formula & case & functional & remark & piezoelectric coefficient e$_{33}$ [C/m²] & piezoelectric coefficient e$_{31}$ [C/m²] & piezoelectric coefficient e$_{32}$ [C/m²] & piezoelectric coefficient e$_{15}$ [C/m²] & piezoelectric coefficient e$_{24}$ [C/m²] \\
\hline
polar orthorhombic (Pca21) HfO2 with Ca on 6.25% of the cation sites and Ta on 12.5% of the cation sites & stress-free, one quasi-random Hf26Ta4Ca2O64 cell, single domain, axis 1 the long one and 3 along the polarization as counted from fluorite & r2SCAN+rVV10 & not checked against measurements; the atoms moved further after the cell was relaxed, which leaves some stress & -1.57 & -1.78 & -1.51 & -0.18 & 0.75 \\